crystal, space group, system, functional, remark, result
Nb₄Ni, "Fmmm, no. 69", -, r2SCAN, -, average DOS within approximately ±0.2 eV of the Fermi level 0.978 states/eV per atom
SrS3, P-421m, -, r2SCAN, -, average volume per atom 22.6 Å³ per atom
LiCd₂GaS₄, "I4̄, no. 82", -, PBEsol, -, wavenumber of the lowest-lying optical phonon at the Brillouin zone centre (negative if imaginary) 62.60 cm-1
CaAuIn3, I4mm, -, PBEsol, -, theoretical E_gap 0.00 eV
Zr₅CrN₆, "C2/m, no. 12", -, HSEsol, not the ground state, maximum site-projected spin moment 2.545 μB
CrAsSe₄, "C2/m, no. 12", moments aligned in the same direction, LDA, -, average volume per atom 20.5 Å³ per atom
ScWN₃, "R3c, no. 161", -, r2SCAN, -, ρ_calc 7.733 g/cm3; mean distance to the closest neighbouring atom 1.940 Å; unit-cell parameter a 5.330 Å; unit-cell parameter c 14.18 Å; average nearest-neighbor distance at the 6-coordinate Sc site 2.233 Å
Co₄Ga₃Pb, "R3̄m, no. 166", -, PBEsol, -, enthalpy of formation -0.05 eV atom⁻¹
KBaP, "F4̄3m, no. 216", +1.2% equibiaxial strain in (110), GW (G₀W₀@r²SCAN), -, "theoretical direct gap E_g,dir 2.225 eV"
RhGe₂, "Fm3̄m, no. 225", -, rSCAN, -, enthalpy of formation -0.27 eV atom⁻¹
MnAu5, Pmmn, no spin, SCAN, doubtful: it includes the strain energy of another functional's geometry, total energy relative to the ferromagnetically initialized calculation 3221 meV per Mn atom
C₁₈H₁₄N₂O₂Se₂, "P2₁/c, no. 14", -, SevenNet-0+D3(BJ) (machine-learned potential), -, enthalpy of formation -0.10 eV atom⁻¹